Computed values

(010) Sr$_{4}$SSe$_{3}$ surface (P2/c), 8.7 Å thick layer by vdW-DF3-opt1 → ionization potential (IP) 4.42 eV